TiCaO3 in I4/mcm, on the lattice of SrTiO3 / DFT-PBEsol / highest zone-centre vibration of the computed cell 769.6 cm⁻¹